Ce₄AuPdCu₂ (Pmmm, orthorhombic), at 1 GPa; DFT-PBE; volume per atom 21 A^3/atom
HfSSe (P3m1, trigonal), +1.5% uniaxial strain parallel to [11̄00]; GLLB-SC; calculated direct gap E_g,dir 2.272 eV
TiAl (P-6m2), +2% biaxial strain in the (0001) plane; MEAM (force field); min. optical phonon freq. at Γ (imag. as negative) 238.2 cm-1
MnZnTiO₄ (Imma, orthorhombic), -1.5% uniaxial strain parallel to [001]; rigid-ion Morse (force field); volume per atom 11 A^3/atom
Fe4GeO8 (P-1); PBE+U; ΔE_f -1.8 eV atom⁻¹
InAlB2N4 (R3m); PET-MAD-S 1.6 (machine-learned potential); elastic stiffness constant C11 233.4 GPa; elastic stiffness constant C12 255.4 GPa; elastic stiffness constant C13 103.3 GPa; elastic stiffness constant C33 653.2 GPa; elastic stiffness constant C44 75.31 GPa
Sr₂ZrRuO₆ (C2/m, monoclinic), -2.4% uniaxial strain parallel to [001]; WC; net magnetic moment μ 0.2 Bohr magnetons per atom
InAlN₂ (P3m1, trigonal), at 15 GPa; DFT (LDA); calculated direct gap E_g,dir 1.242 eV; vs expt.: Al0.5In0.5N (alloy, wurtzite, P63mc): optical gap 2.56 eV (film, sputtered on sapphire, degenerate n-type 10^20-10^21 cm-3, Burstein-Moss shifted)
ScInN₂ (R3̄m, rhombohedral), +2% (0001) biaxial strain; LAK; volume per atom 13 A^3/atom
HfO₂ (P4₂/nmc, tetragonal); DFT-PBE (remark: doubtful: it includes the strain energy of another functional's geometry); ΔE_f -3.4 eV atom⁻¹; vs expt.: HfO2 (phase not stated): formation enthalpy -271 kcal/mol, or -3.92 eV/atom (298 K)
In₂GaP₃ (Imm2, orthorhombic); DFT (LDA) (remark: doubtful: it includes the strain energy of another functional's geometry); ΔE_f -0.3 eV atom⁻¹
AlFeP₂S₆, sheet; DFT-PBEsol; ionization energy 4.4 eV
Mn₂PtNi₅ (Pmmm, orthorhombic), +2% uniaxial strain parallel to [100]; DFT-PBEsol; net magnetic moment μ 1.2 Bohr magnetons per atom
SnSSe, sheet; DFT-PBE; ΔE_f -0.3 eV atom⁻¹
TaVO₅ (Pm, monoclinic), at 6 GPa; DFT (LDA); unit-cell edge length a 3.671 Å; cell length b 3.536 Å; unit-cell parameter c 6.032 Å; density 6.625 g/cm³; nearest-neighbor distance averaged over all atoms 1.813 Å; shortest O–neighbor distance in the first coordination shell 1.680 Å
NaCuSe (P4/nmm), +2.4% uniaxial strain along [110]; hybrid DFT (HSE06); calculated direct gap E_g,dir 1.263 eV